According to HSE06 on r2SCAN+rVV10 geometries, polar orthorhombic Hf0.5Zr0.5O2 whose cation sites are 12.5% Y and 6.25% Ti, with 3.12% of the O sites vacant to compensate (stress-free, one quasi-random Hf13Zr13Y4Ti2O62 cell, uniform polarization reversal with oxygen crossing the cation planes, through Pbcm) (remark: not checked against measurements) has a ΔE_sw (switching barrier) of 156.2 meV per formula unit.
At the ωB97M-V//ωB97X-D3(BJ) level, a ligand-transfer intermediate in the gas-phase reaction BCl3 + AlH(CH3)2 → BHCl2 + Al(CH3)2Cl (singlet, with both the old and the new bonds) (remark: not checked against measurements) shows a relative enthalpy ΔH at 298 K (isolated reactants taken as zero) of -113.2 kJ/mol.
According to PBEsol with a finer k-mesh on r2SCAN+rVV10 geometries, the Ru/o-Hf0.5Zr0.5O2/Ru stack in short circuit ((111)-oriented Pca2_1 film, (0001)-oriented metal) (6 cation planes thick, ordered alloy, hcp Ru strained to fit the film, abrupt single-domain model, polarization counted from cubic fluorite, with Al in place of all the outermost cations and 1/2 O removed for each outermost cation at its top interface, polarized away from the top interface) (remark: the same calculation in HSE06 missed its lab check) has a Φ_n (P pointing away from the interface) of 1.67 eV, a conduction-band offset from the electrode Fermi level (P toward the interface) of 1.70 eV, a depth of the valence-band maximum below the electrode Fermi level (P away from the interface) of 2.33 eV and a Schottky barrier for holes Φ_Bp (P toward the contact) of 2.30 eV.
According to transition-state theory on rev-vdW-DF2//r2SCAN+rVV10, the reaction C5H13O3Si* + H2 → C5H14O3Si + H* at a full inhibitor layer of trimethoxy(propyl)silane (bound by Si(nPr)(OMe)3 + H* → SiC5H13O2* + CH4O; 2.5 per nm²) on amorphous HfO2 with 6.7×10¹⁴ OH/cm² (1.19 nm² cell, gas at 10 Pa) (remark: r2SCAN+rVV10 missed its lab check on layers' densities and losses; a higher saddle may lie on the way; an approximate top, which may be no true saddle; an unconfirmed saddle; one patch of a glass that a learned potential made; the loss may only thin the layer; the reference surface relaxed to a lower form; the saddle may be that of another motion; with estimated vibrations) has a log10 of the net turnover frequency in s⁻¹ at 150 °C, neglecting competing reactions of -18.4, a log10 of the net turnover frequency in s⁻¹ at 250 °C, neglecting competing reactions of -13.3, a log10 of the net turnover frequency in s⁻¹ at 350 °C, neglecting competing reactions of -10.6 and a log10 of the net turnover frequency in s⁻¹ at 450 °C, neglecting competing reactions of -8.7.
At the LDA on r2SCAN+rVV10 geometries level, a c-ZrO2 (111) slab in vacuum (Fm-3m, 5 cation layers) (with 2 H2O taken up on each face per 45 Å² cell) (remark: not checked against measurements; the film left that phase as it relaxed, and what it became depends on the search; sensitive to the arrangement of H) shows an absolute vacuum-level difference between the two surfaces of 0.20 eV.
According to r2SCAN-D4//ωB97X-D3(BJ), the electron-attachment-induced fragmentation of vapor-phase CrBr4 into CrBr3⁻ and neutral Br (remark: not checked against measurements) has a thermochemical reaction threshold ΔE(0 K) of -1.02 eV.
At the r²SCAN level, a Ga atom (bonded to 5 O; 2.96 Å from the defect) at interstitial H (charge -1; as H on metal; nearest metals In at 1.8 Å, In at 2.0 Å, In at 3.0 Å, Ga at 3.0 Å and Zn at 3.2 Å) in non-crystalline In–Ga–Zn oxide with [In]:[Ga]:[Zn] = 2:1:2 (remark: not checked against measurements; a learned potential made the glass; usually not the lowest form at this charge; without the cell's charged background, about 0.2 eV higher per unit of positive charge; with the core hole its sign may differ) shows an initial-state Ga 1s core-level binding energy shift relative to the Ga average in the defect-free film of -0.07 eV and a change in the atom's initial-state Ga 1s binding energy on introducing the defect of -0.03 eV.
At the detailed balance with unit sticking on r2SCAN+rVV10//rev-vdW-DF2 level, SiF2 surface species on a Mo5Si3(110) slab with silicon termination (remark: the same calculation in rev-vdW-DF2 missed its lab check on binding energies) shows a common logarithm of the desorption rate coefficient k_des in s⁻¹ at 200 °C of -10.0, a common logarithm of the desorption rate coefficient k_des in s⁻¹ at 300 °C of -5.4 and a common logarithm of the desorption rate coefficient k_des in s⁻¹ at 400 °C of -2.2.
At the RPBE//rev-vdW-DF2 level, the reaction CH3NCH* → CH3N* + CH* on Al/Rh-terminated RhAl(110) (remark: not checked against measurements) shows an energy of reaction with all species adsorbed separately of 0.61 eV.
At the HSE level, a Zn atom (bonded to 4 O at 1.97 to 1.98 Å; 5.6 Å into the ZnO from the interface) in a stack of a-Al2O3/ZnO(11-20) (remark: one small model of the interface) shows an IAO-derived net atomic charge q(Zn) in the ground state of 1.45 e.
According to r²SCAN, tungsten silicide (WSi2) (space group I4/mmm) (C11b structure, in compression along [100], other stresses relaxed) has a σ_true (compression positive) at compressive strain ε = 0.8% of 3.41 GPa, a σ_true (compression positive) at compressive strain ε = 2% of 8.63 GPa, a σ_true (compression positive) at compressive strain ε = 4% of 17.7 GPa, a σ_true (compression positive) at compressive strain ε = 6% of 27.1 GPa, a σ_true (compression positive) at compressive strain ε = 8% of 36.3 GPa and a σ_true (compression positive) at compressive strain ε = 10% of 44.8 GPa.
At the HSE level, a vanadium atom occupying a La lattice site in hexagonal La2O3 (with the pure elements as reservoirs) (remark: a hybrid suits this metal reservoir poorly; not checked against measurements) shows a formation energy E_f of the defect with charge -2 for a Fermi level at the top of the valence band of 11.78 eV and a formation energy E_f of the defect with charge -3 for a Fermi level at the top of the valence band of 16.82 eV.
At the ωB97X-D3(BJ) level, gaseous YCl2I (name: dichloroiodoyttrium) shows a mode 1 harmonic frequency (6 modes sorted low to high) of 41 cm^-1, a mode 2 harmonic frequency (6 modes sorted low to high) of 59 cm^-1, a mode 3 harmonic frequency (6 modes sorted low to high) of 73 cm^-1, a mode 4 harmonic frequency (6 modes sorted low to high) of 225 cm^-1, a mode 5 harmonic frequency (6 modes sorted low to high) of 370 cm^-1 and a mode 6 harmonic frequency (6 modes sorted low to high) of 397 cm^-1.
According to r2SCAN+rVV10, the etch step *TaCl + *Cl → TaCl2(g) (the Ta is an adatom, and takes Cl from the terrace) on Ta(110) whose terrace holds 3.3 Cl atoms per nm² (1.23 nm² cell) has a zero-point-energy contribution to the activation barrier of -0.02 eV.
According to HISS + transition-state theory with a kT/h prefactor, oxygen vacancy near the a-Al2O3/a-In3GaZn2O8 interface (6.7 Å into the amorphous In3GaZn2O8 from interface 2, total charge +1, reaction: H in the O vacancy → the vacancy + H on a nearby anion) (remark: one path at one site in one model; not checked against measurements) has a common logarithm of the forward rate coefficient in s⁻¹, with zero-point correction, at 125 °C of 6.9 and a common logarithm of the forward rate coefficient in s⁻¹, with zero-point correction, at 400 °C of 9.6.
According to r²SCAN, an O atom (bonded to 3 In; 3.48 Å from the defect) at interstitial H (charge -1; as a hydroxyl; nearest metals Zn at 2.3 Å, In at 2.5 Å, Ga at 2.6 Å, In at 2.8 Å and In at 3.4 Å) in non-crystalline In–Ga–Zn oxide with [In]:[Ga]:[Zn] = 3:2:1 (remark: such values missed their lab check; a learned potential made the glass; it may ionize in a larger cell; metals trap two of the electrons, and in HSE06 such forms are almost never as stable as charge +1) has an electric quadrupole coupling constant C_Q of the O-17 nucleus of 4.99 MHz and an EFG asymmetry parameter η of 0.36.